{"compound": "LaMoN3", "space_group": "P21/m, No. 11", "system": "+1% biaxial strain in the (001) plane", "method": "GAM", "energy relative to the unstrained cell [meV/atom]": 1.612, "mean in-plane stress, positive in tension [GPa]": 1.756}
{"compound": "MoPd7Pt", "space_group": "Imm2, No. 44", "method": "r2SCAN", "density [g/cm³]": 12.78, "mean distance to the nearest neighbour [Å]": 2.696, "lattice constant a [Å]": 3.925, "lattice constant b [Å]": 8.275, "lattice constant c [Å]": 8.288, "mean distance from the Mo site to its 12 nearest neighbours [Å]": 2.727}
{"compound": "Zn3PrBi2", "space_group": "P-3m1, No. 164", "system": "+1.2% biaxial strain in the (0001) plane", "method": "PBEsol", "lattice constant a [Å]": 4.975, "lattice constant c [Å]": 6.376, "density [g/cm³]": 9.173, "mean distance to the nearest neighbour [Å]": 2.982, "shortest distance from Zn to its first shell of neighbours [Å]": 2.882, "longest distance from Zn to its first shell of neighbours [Å]": 3.434}
{"compound": "TaNb11", "space_group": "Immm, No. 71", "system": "-0.5% biaxial strain in the (010) plane", "method": "r2SCAN", "volume [Å³/atom]": 17.9}